| Crystal | Space group | Theory | Electron effective mass m* [mₑ] |
|---|---|---|---|
| SnW₂SeS₄Te | Cm | r2SCAN+rVV10 | 1.28 |